Computed values

* Sr$_{3}$Mn$_{2}$NbO$_{9}$ (space group P-3m1, no. 164): r2SCAN+U hole mass (in the ab plane) 0.49 m_e, hole mass (along c) 0.40 m_e
* YFeW2O8 (space group P-1): r2SCAN+U hole mass (normal to the ac plane) 4.2 m_e, hole mass (at 19° from the normal to the bc plane) 15 m_e, hole mass (at 18° from c) 33 m_e
* Hf$_{7}$SiO$_{16}$ (space group P1, no. 1): r2SCAN hole mass (at 15° from the normal to the ab plane) 4.3 m_e, hole mass (at 16° from [110]) 9.1 m_e, hole mass (at 6° from [1−10]) 18 m_e
* K$_{4}$Sm$_{3}$TbTe$_{8}$ (space group R-3m, no. 166): r2SCAN+rVV10 hole mass (in the ab plane) 0.38 m_e, hole mass (along c) 2.1 m_e
* RbInSnCl$_{4}$ (space group I4mm, no. 107): r2SCAN+rVV10 hole mass (in the ab plane) 0.14 m_e
* iron oxyfluoride (FeOF) (space group P4$_{2}$/m, no. 84): r2SCAN+U hole mass (in the ab plane) 3.8 m_e, hole mass (along c) 3.0 m_e
* SrMg2N2 (space group P-3m1): r2SCAN hole mass (in the ab plane) 1.2 m_e, hole mass (along c) 1.4 m_e
* BaScSe3 (space group C2/m): r2SCAN+rVV10 hole mass (along b) 0.63 m_e, hole mass (at 2° from c) 0.88 m_e, hole mass (at 2° from the normal to the bc plane) 10 m_e
* Cu$_{2}$AsO$_{5}$ (space group Cmcm, no. 63): r2SCAN hole mass (along c) 3.7 m_e, hole mass (along b) 10 m_e, hole mass (along a) 23 m_e
* (H3O)Br·2H2O (space group P1): r2SCAN+rVV10 hole mass (at 7° from a) 2.5 m_e, hole mass (at 8° from c) 5.7 m_e
* Tl2NpTe3 (space group C2/m): r2SCAN+rVV10 hole mass (along [10−1]) 0.18 m_e, hole mass (at 2° from [101]) 1.5 m_e, hole mass (along b) 6.2 m_e
* MoFeSr₄O₈ (space group C2/m, no. 12): r2SCAN+U hole mass (along b) 4.2 m_e, hole mass (along [10−1]) 6.0 m_e, hole mass (along [101]) 41 m_e
* Cs$_{3}$Ir$_{2}$O$_{6}$ (space group R-3, no. 148): r2SCAN hole mass (along c) 0.62 m_e
* C26H10N4S4 (space group P-1): r2SCAN+rVV10 hole mass (at 9° from c) 2.4 m_e, hole mass (at 9° from a) 26 m_e
* Cs$_{4}$AgAuAs$_{2}$ (space group C2/m, no. 12): r2SCAN+rVV10 hole mass (along b) 0.87 m_e, hole mass (at 14° from the normal to the ab plane) 2.0 m_e, hole mass (at 14° from a) 3.2 m_e
* KEu(SeO$_{4}$)$_{2}$ (space group P-1, no. 2): r2SCAN hole mass (at 18° from [01−1]) 12 m_e, hole mass (at 19° from the normal to the ac plane) 16 m_e, hole mass (at 6° from the normal to the bc plane) 37 m_e